Simulation summary

Crystal, Symmetry, Functional, Computed band gap [eV]
CsTl2BS3, P21/m, HSE06 with spin-orbit coupling, 2.29
SrCaSn, Pnma, HSE, 0.65